DFT results

LC-ωPBE gives an N dangling bond (backed by three Ga) near the interface of Si3N4 on the polar faces of GaN (0.9 Å into the GaN from interface 2, the N face, (000-1), of GaN against Si3N4, total charge 0, reaction: N• + H2 → N-H + H) (remark: one path at one site in one model; the released atom ends up bonded, not free; not checked against measurements) an energy of the transition state relative to the neutral dangling bond alone and H2 in the gas of 0.86 eV, an energy of the final state relative to the neutral dangling bond alone and H2 in the gas of -0.36 eV and a reaction energy from separated reactants to separated products of -0.37 eV.